Q: What does r2SCAN meta-GGA give for Ag2HgSiSe4 (I-4)?
A: The atomic volume is 25.9 Å³ per atom.

Task: estimate the r²SCAN+rVV10 result for RhGeTe (Pbca).
Answer: surface energy γ of the lowest-energy face in its most stable termination 0.86 J/m2

Q: What does HSE06+D3 give for AgCuZnGeTe4 (I-4)?
A: The net magnetic moment μ is 0.00 μB/atom.

Q: What does r²SCANh give for scandium osmium molybdenum oxide (Sc15OsMo8O48) (Fmm2) (remark: the magnetic order is undecided)?
A: The net magnetic moment μ is 0.01 μB/atom.

Task: estimate the r²SCAN0 result for strontium hafnium vanadium oxide (Sr23Hf4VO32) (Cmmm).
Answer: calculated band gap 4.43 eV

Q: What does r²SCAN+U+rVV10 give for spinel zinc gallium oxide (100)?
A: The IP is 6.35 eV.

Q: What does r2SCAN meta-GGA give for intermetallic NbIr2 (114) (I41/amd)?
A: The vacuum work function is 4.73 eV.

Task: estimate the r²SCAN+rVV10 result for CrB11S12O54 (P1) (remark: the magnetic order is undecided).
Answer: site magnetic moment (max.) 2.26 μ_B, magnetization 0.04 T and energy of the lowest non-ferromagnetic order relative to the ferromagnetic state 0.0 meV per magnetic atom